DFT results

Q: What does MACE-MPA-0 (a learned potential that was trained on PBE), at its own relaxed structure and not DFT's give for full-Heusler GaNbNi2?
A: The enthalpy of formation is -0.3 eV/atom.

Task: estimate the RPBE result for calciotantite (Ta4CaO11).
Answer: enthalpy of formation -2.8 eV/atom